Computed values

We ran PET-OMat-S (machine-learned potential) on MnNi2Al (P4/mmm) and found that its incompressibility is 156 GPa. When In2Ge2O7 (P43212) (at the lattice parameters of Y2Ge2O7) is calculated with GGA-PBEsol, the minimum optical phonon frequency ω_min at the Γ point (imaginary modes negative) is 51.54 cm^-1. When LiZn2GaS4 (I-42m) is calculated with PBEsol+D3 (remark: doubtful: it includes the strain energy of another functional's geometry), the E_f is -1.01 eV per atom. We ran PET-OMat-S (machine-learned potential) on Mg4In3Ge (P4/mmm) and found that its c11 is 41.54 GPa, its c12 is 42.26 GPa, its c13 is 34.30 GPa, its c33 is 58.55 GPa and its c44 is 6.12 GPa. When Hf4ZrN4 (I4/m) (-1.5% biaxial strain in (001), no Poisson relaxation) is calculated with r²SCAN, the direction-averaged in-plane stress σ_ip (positive for tension) is -8.501 GPa. When CaAg4P2 (Cmmm) is calculated with LDA, the density of states N(E) averaged over approximately E_F ± 0.2 eV is 0.265 states/eV per atom. We ran SCAN on PbTi2NbO6 (Fm-3m) (at p = 8 GPa) (remark: doubtful: a missing or small moment may come from starting with too little spin, or none) and found that its density of states N(E) averaged over approximately E_F ± 0.2 eV is 0.620 states/eV per atom and its maximum site-projected spin moment is 0.000 μ_B. We ran r²SCAN on scheelite-type SmAsO4 (ε_biax = +0.8% in the (001) plane) and found that its volume is 12.5 Å³/atom.